Calculated properties

r2SCAN gives Mg at an interstitial site in α-Ga$_2$O$_3$ a Bader charge of the Mg atom (defect charge +2) of 1.73 e. RPA on r²SCAN's orbitals predicts that one Cu interstitial in FSG (SiOF) with 7% F (charge state +1, averaged over cells) (remark: not checked against measurements; the glass is a bond-switching model; from 1 of 3 cells) has a change from r2SCAN in the barrier to migrate 10 Å from its lowest site of -0.01 eV. HSE06 ΔSCF on r²SCAN geometries gives the complex formed by a C self-interstitial and a P-on-C substitution in 4H-SiC (4H polytype, charge -1, on the C site with 4 Si at 1.88 to 1.90 Å, atom: P with 4 Si at 2.12 to 2.16 Å, part of the defect) (remark: such values missed their lab check, which had only other elements) a core-level P 2p binding-energy shift (relative to P on Si's site at charge +1) of -4.18 eV. r2SCAN gives the complex formed by H at an interstitial site and H at an interstitial site in Cu$_2$O in Pn$\bar{3}$m (in the q = 0 charge state) a Bader charge of O (one atom 1.5 Å from the defect's centre) of -1.19 e, a Bader charge of Cu (one atom 1.5 Å from the defect's centre) of 0.34 e, a Bader charge of Cu (one atom 1.7 Å from the defect's centre) of 0.45 e, a Bader charge of Cu (one atom 2.0 Å from the defect's centre) of 0.59 e, a Bader charge of Cu (mean over 2 atoms 3.2 Å from the defect's centre) of 0.54 e and a Bader charge of Cu (one atom 3.3 Å from the defect's centre) of 0.57 e. rev-vdW-DF2 gives further O atom added to Ir(211) with an existing O coverage of 3.7 atoms nm⁻² (1.09 nm² surface supercell) (remark: this method missed its lab check on clean surfaces) a formation energy (against H2O(g) and H2(g)) of 0.84 eV and a change in adsorption energy from the clean surface (positive if weaker) of 1.04 eV. PBE0-D3(BJ) predicts that the gas-phase reaction RuCl3 + H2 → RuHCl2 + HCl (remark: not checked against measurements) has a reaction enthalpy at 298 K of 9.3 kJ/mol and a reaction entropy at 298 K and 1 bar of 22 J/(mol K). harmonic transition-state theory on RPBE//rev-vdW-DF2 gives the reaction HI* + O* → OH* + I* on Al-terminated θ-CuAl2(001) (remark: a lower minimum than the products' lies just after the saddle) a log10 of the backward rate constant in s⁻¹ (300 °C, per site at unit coverages) of 6.1. transition-state theory on ωB97M-V//PBE0-D3(BJ) gives the gas-phase reaction Hf(NEtMe)4 + HF → HfF(NEtMe)3 + HNEtMe (remark: not checked against measurements; the reactants first form a complex; a lower saddle may have been missed; the barrier from the reactants' complex may be much higher) a log10 of the rate per molecule in s⁻¹ under 100 Pa of the co-reactant (300 °C) of 6.2 and a log10 of the rate per molecule in s⁻¹ under 100 Pa of the co-reactant (400 °C) of 5.6. RPBE//rev-vdW-DF2 predicts that amidinate ligand loss Al(Me-amd)(C$_2$H$_5$)$_2$* → Al(C$_2$H$_5$)$_2$* + Me-amd* on mixed Al/Sc-terminated Al$_3$Sc(111) (Me-amd: N,N'-dimethylacetamidinate) (remark: this method puts whole depositions too far uphill) has a reaction energy (each species adsorbed separately) of -0.15 eV. rev-vdW-DF2 predicts that the reaction Ru(C6H6)(chd)(g) + 24 O3(g) → Ru(s) + 12 CO2(g) + 7 H2(g) + 24 O2(g) (chd: 1,3-cyclohexadiene) (remark: this method missed its lab check, putting depositions too far uphill) has an electronic reaction energy of -79.67 eV, a reaction free energy with each gas at 1 bar (200 °C) of -92.25 eV, a reaction free energy with each gas at 1 bar (300 °C) of -94.71 eV and a reaction free energy with each gas at 1 bar (400 °C) of -97.14 eV. HSE06 on r²SCAN geometries predicts that the As vacancy at the Ga core of the 90° Shockley partial in GaAs in F-43m (Burgers vector 1/6⟨112⟩, line along ⟨110⟩, glide plane (111), core structure: glide set, with the double-period reconstruction, one defect per 16.0 Å of line) (remark: the same calculation in r2SCAN missed its lab check in Si; includes the potential of a charged line, which depends on the cell) has a binding energy to the dislocation (positive if they attract, Fermi level 0.45 eV above the valence band) of 1.68 eV and a binding energy to the dislocation (positive if they attract, Fermi level 1.19 eV above the valence band) of 1.15 eV. PBEsol predicts that HfO$_2$:Mg (Pca2₁, 3.12% cation-site substitution, 1.56% of O sites vacant for charge balance) (Hf$_{31}$MgO$_{63}$ SQS (one configuration), (001) film strained biaxially by 0%, collective polarization reversal, o-t-o path) (remark: not checked against measurements; the tetragonal structure is distorted) has a switching barrier of 67.6 meV per formula unit, an energy of the reversed state relative to the start, with the dopants left in place of 8.5 meV per formula unit and a spontaneous polarization (half the charge switched along c) of 50.6 μC/cm².